Compound; Space group; Method; Band gap Eg neglecting spin-orbit coupling (r2SCAN) [eV]; experiment
NaLaTe2O8; I-4; DFT-r2SCAN; 3.14; -
C₈H₁₀Br₂N₆O₂Zn; P-1; DFT-r2SCAN; 3.65; -
Ag₃As₁₁; Cm; DFT-r2SCAN; 0.49; -
SrVSbO6; P-31c; DFT-r2SCAN; 2.11; -
La₂B₈O₁₅; P2/c; DFT-r2SCAN; 5.19; -
C₁₀H₁₆Br₄Se; C2/c; DFT-r2SCAN; 3.12; -
BaB₄O₆F₂; Cc; DFT-r2SCAN; 5.89; -
CuRaSF; P4/nmm; DFT-r2SCAN; 1.81; -
calcium stannate (CaSnO₃); R-3c; DFT-r2SCAN; 3.15; CaSnO3 (orthorhombic perovskite, Pnma): band gap = 4.4 eV
MgCdO2; Cm; DFT-r2SCAN; 1.46; -
AcS₂; P2₁/c; DFT-r2SCAN; 1.28; -
KNa2Tl3Br6; C2/m; DFT-r2SCAN; 3.38; -
silica (SiO₂); C2/m; DFT-r2SCAN; 6.60; SiO2 (phase not stated): band gap = 9.0 eV (indirect)
PaRhBa₂O₆; Fm-3m; DFT-r2SCAN; 2.28; -
URb₄S₅; I4/m; DFT-r2SCAN; 1.10; -
AgTl₂NaI₄; P2/m; DFT-r2SCAN; 2.46; -
AuAg₃SeS; I2₁3; DFT-r2SCAN; 0.49; -
Nb₂BaK₂O₇; I4/mmm; DFT-r2SCAN; 1.91; -
C₈H₆Cl₃NO; Pc; DFT-r2SCAN; 3.53; -
C₁₄H₁₈N₄O₄S₂; P-1; DFT-r2SCAN; 2.43; -
LuNaRb₂Br₆; Fm-3m; DFT-r2SCAN; 4.97; -
CsAlP2Se6S; C2; DFT-r2SCAN; 1.93; -
Cd₂Ag₂KF₇; Imm2; DFT-r2SCAN; 1.19; -
NaB15; I212121; DFT-r2SCAN; 1.59; -
Ti₂CaTeO₈; C2/m; DFT-r2SCAN; 2.58; -
LuYS3; Cmcm; DFT-r2SCAN; 1.06; -
Pd₄ZrHf₂Sb₄; I-42m; DFT-r2SCAN; 0.82; -
YbCa₃N₂I₂; P3m1; DFT-r2SCAN; 0.29; -
RbBeVO4; Pna21; DFT-r2SCAN; 3.89; -
Li4Ge5O12; P-1; DFT-r2SCAN; 3.89; -
boron triiodide (BI₃); P6₃/m; DFT-r2SCAN; 2.91; -
Sn₂Ga₂S₅; Pna2₁; DFT-r2SCAN; 1.98; Sn2Ga2S5 (orthorhombic): band gap = 2.02 eV